Simulation summary

Compound & System & Method & Remark & Initial-state contribution to the O 1s binding energy shift from the average over O atoms in the defect-free film [eV] & O 1s binding energy shift without final-state effects, relative to the same atom in the absence of the defect [eV] \\
\hline
amorphous In-Zn mixed oxide with a molar In-to-Zn ratio of 1:2 & O atom (bonded to 4 Zn; 3.92 Å from the defect) at an O vacancy (charge +2; the missing O was bonded to 1 In and 3 Zn; nearest metals Zn at 1.9 Å, Zn at 2.3 Å, In at 2.3 Å, Zn at 2.6 Å and Zn at 2.9 Å) & r²SCAN & not checked against measurements; a learned potential made the glass; without the cell's charged background, about 0.2 eV higher per unit of positive charge; with the core hole its sign may differ & 0.09 & -0.01 \\
amorphous Ga2O3 & O atom (bonded to 3 Ga; 3.67 Å from the defect) at interstitial H (charge -1; as H on metal; nearest metals Ga at 1.5 Å, Ga at 2.6 Å, Ga at 3.4 Å, Ga at 3.4 Å and Ga at 3.5 Å) & r²SCAN & not checked against measurements; a learned potential made the glass; usually not the lowest form at this charge; without the cell's charged background, about 0.2 eV higher per unit of positive charge; with the core hole its sign may differ & 0.41 & -0.07 \\
amorphous In-Ga-Zn oxide (In:Ga:Zn = 1:4:1) & O atom (bonded to 1 In and 3 Ga; 2.83 Å from the defect) at an O vacancy holding two H (charge 0; as two H on metals; the missing O was bonded to 3 Ga and 1 Zn; nearest metals Ga at 1.7 Å, Ga at 2.0 Å, Ga at 2.4 Å, Zn at 2.7 Å and Ga at 3.5 Å) & r²SCAN & not checked against measurements; a learned potential made the glass; with the core hole its sign may differ & -0.24 & -0.01 \\
amorphous Ga-Zn mixed oxide with a molar Ga-to-Zn ratio of 1:2 & O atom (bonded to 2 Ga and 1 Zn; 2.78 Å from the defect) at an O vacancy (charge 0; the missing O was bonded to 1 Ga and 3 Zn; nearest metals Zn at 1.7 Å, Zn at 1.8 Å, Zn at 1.9 Å, Ga at 3.0 Å and Zn at 3.2 Å) & r²SCAN & not checked against measurements; a learned potential made the glass; includes a lasting rearrangement of the glass; with the core hole its sign may differ & -0.23 & -0.02 \\
amorphous In-Ga mixed oxide with a molar In-to-Ga ratio of 1:5 & O atom (bonded to 1 In and 3 Ga; 2.83 Å from the defect) at an O vacancy holding two H (charge +2; as one H on metal and a hydroxyl; the missing O was bonded to 3 Ga; nearest metals Ga at 1.9 Å, Ga at 2.2 Å, Ga at 2.3 Å, In at 3.5 Å and Ga at 3.7 Å) & r²SCAN & not checked against measurements; a learned potential made the glass; without the cell's charged background, about 0.2 eV higher per unit of positive charge; with the core hole its sign may differ & 1.04 & -0.06 \\
amorphous In-Ga mixed oxide with a molar In-to-Ga ratio of 1:1 & O atom (bonded to 2 In and 1 Ga; 3.14 Å from the defect) at an O vacancy holding two H (charge 0; as two H on metals; the missing O was bonded to 3 In and 1 Ga; nearest metals In at 1.9 Å, In at 2.1 Å, Ga at 2.4 Å, In at 2.5 Å and In at 3.9 Å) & r²SCAN & not checked against measurements; a learned potential made the glass; with the core hole its sign may differ & 0.08 & 0.03 \\
amorphous In-Zn mixed oxide with a molar In-to-Zn ratio of 5:1 & O atom (bonded to 3 In and 1 Zn; 3.29 Å from the defect) at interstitial H (charge +1; as a hydroxyl; nearest metals In at 2.6 Å, In at 2.7 Å, In at 2.8 Å, In at 2.9 Å and In at 3.0 Å) & r²SCAN & not checked against measurements; a learned potential made the glass; without the cell's charged background, about 0.2 eV higher per unit of positive charge; with the core hole its sign may differ & 0.48 & 0.09 \\
amorphous InGaZnO4 & O atom (neighbours Ga at 1.83 Å (which has 4 O), In at 2.18 Å (6 O), In at 2.21 Å (6 O); 3.71 Å from the defect) at an O vacancy with one H 2.3 Å away (charge -1; as H on metal; the missing O was bonded to 1 In and 2 Ga; the metals nearest to the vacant site are Ga at 1.5 Å, Zn at 1.6 Å, Zn at 2.3 Å, Ga at 2.5 Å and Ga at 3.0 Å) & r²SCAN & not checked against measurements; a learned potential made the glass; metals trap two of the electrons, and in HSE06 such forms are almost never as stable as charge +1; without the cell's charged background, about 0.2 eV higher per unit of positive charge; with the core hole its sign may differ & -0.02 & 0.56 \\
amorphous In-Ga-Zn-O (In:Ga:Zn = 1:2:1) & O atom (bonded to 2 Ga and 1 Zn; 3.42 Å from the defect) at an O vacancy holding one H (charge +1; as H on metal; the missing O was bonded to 2 In and 1 Ga; nearest metals Ga at 1.9 Å, In at 2.3 Å, In at 2.3 Å, Zn at 3.0 Å and In at 3.7 Å) & r²SCAN & not checked against measurements; a learned potential made the glass; without the cell's charged background, about 0.2 eV higher per unit of positive charge; with the core hole its sign may differ & 0.30 & 0.07 \\
amorphous In-Ga-Zn-O (In:Ga:Zn = 2:1:3) & O atom (bonded to 3 In and 1 Zn; 3.52 Å from the defect) at an O vacancy (charge +2; the missing O was bonded to 2 In and 1 Zn; nearest metals Zn at 2.3 Å, In at 2.3 Å, In at 2.8 Å, In at 3.1 Å and In at 3.2 Å) & r²SCAN & not checked against measurements; a learned potential made the glass; without the cell's charged background, about 0.2 eV higher per unit of positive charge; with the core hole its sign may differ & 0.63 & 0.15 \\
amorphous Ga-Zn mixed oxide with a molar Ga-to-Zn ratio of 2:1 & O atom (bonded to 2 Ga and 1 Zn; 3.08 Å from the defect) at interstitial H (charge -1; as H on metal; nearest metals Ga at 1.6 Å, Ga at 2.7 Å, Zn at 2.8 Å, Zn at 3.0 Å and Ga at 3.0 Å) & r²SCAN & not checked against measurements; a learned potential made the glass; usually not the lowest form at this charge; includes a lasting rearrangement of the glass; without the cell's charged background, about 0.2 eV higher per unit of positive charge; with the core hole its sign may differ & -0.24 & 0.03 \\
amorphous In-Ga-Zn oxide (In:Ga:Zn = 3:2:1) & O atom (bonded to 3 In and 1 Ga; 2.60 Å from the defect) at an O vacancy (charge +2; the missing O was bonded to 4 In; nearest metals In at 2.2 Å, In at 2.4 Å, In at 2.5 Å, In at 2.5 Å and In at 3.0 Å) & r²SCAN & not checked against measurements; a learned potential made the glass; without the cell's charged background, about 0.2 eV higher per unit of positive charge; with the core hole its sign may differ & 0.24 & 0.36 \\